Calculated properties

rock salt GaN with Ca on 4.17% of the cation sites and Sn on 4.17% of the cation sites (stress-free, one quasi-random Ga44Ca2Sn2N48 cell) was studied in r2SCAN+rVV10, where its effective number of nearest neighbors of Ga equals 5.9, its average bond distance of Ga to its bonded neighbors equals 2.113 Å, its effective number of nearest neighbors of Sn equals 6.0, its average bond distance of Sn to its bonded neighbors equals 2.161 Å, its effective number of nearest neighbors of Ca equals 6.0 and its average bond distance of Ca to its bonded neighbors equals 2.303 Å.

Within r2SCAN+rVV10, zinc blende GaN with As on 2.08% of the anion sites (stress-free, Ga48N47As cell) is found to have an effective number of nearest neighbors of Ga of 4.0, an average bond distance of Ga to its bonded neighbors of 1.951 Å, an effective number of nearest neighbors of N of 4.0, an average bond distance of N to its bonded neighbors of 1.949 Å, an effective number of nearest neighbors of As of 4.0 and an average bond distance of As to its bonded neighbors of 2.256 Å.